Simulation summary

SevenNet-l3i5 (machine-learned potential) predicts that CuCo₂Sn [No. 123] has a single-crystal elastic constant C44 of 88.32 GPa, a highest phonon frequency at q = 0 for the cell used in the calculation of 255.9 1/cm, an isotropic Poisson ratio (VRH) of 0.334, a polycrystalline longitudinal elastic wave velocity vl of 4.987 km s⁻¹, a vt (polycrystal) of 2.487 km s⁻¹ and a ΘD (elastic) of 350.0 K.
r²SCAN gives V3Cr3Sn2 [R-3] (2 + 2 superlattice) a formation energy of 0.15 eV/atom.
revPBE0 gives ReGaSi [No. 129] a computed electronic band gap of 1.47 eV.
HSE06 gives CaCdSi₂O₆ [No. 123] (1/1 superlattice) a formation energy of -2.40 eV/atom.
MACE-MPA-0 (machine-learned potential) predicts that ordered Hf₀.₅Zr₀.₅Ni₂Si₂ [No. 65] (1/1 superlattice) has a formation energy of -0.80 eV/atom.
r²SCAN gives TaTiSi [No. 125] (2/2 superlattice) a formation energy of -0.69 eV/atom.
BEEF-vdW predicts that BaGa₃Ge [No. 107] (remark: doubtful: it includes the strain energy of another functional's geometry) has a formation energy of -0.40 eV/atom.
LDA (VWN) predicts that NbVTe₄ [No. 164] (1/1 superlattice) has a magnetic moment of 0.12 μB per atom.